r²SCAN+rVV10 gives C16H13BBrNO2 [P21, No. 4] an energy above hull of 265 meV/atom, a cohesive energy of 5.21 eV/atom and a density of 1.68 g/cm³.